First-principles data

[r2SCAN] N_O near the a-SiO₂/a-InGaZnO₄ interface (model 2), 1.5 Å deep in a-InGaZnO₄, measured from interface 1 (remark: one site in one model; the glass itself may hold the carrier; includes a wider rearrangement of the stack; an unsure charge correction; the same calculation in HSE06 missed its lab check): transition level above valence band of amorphous InGaZnO4 (+5/+1) = 0.93 eV